Computed values

Crystal; Symmetry; Functional; Remark; Result
YAgNiB2C; I-4m2; LAK; -; volume 12.7 Å^3/atom
LuRh3B2; P6/mmm; PET-MAD-S 1.6 (machine-learned potential); without LO-TO splitting; highest Γ-point phonon frequency 611 cm⁻¹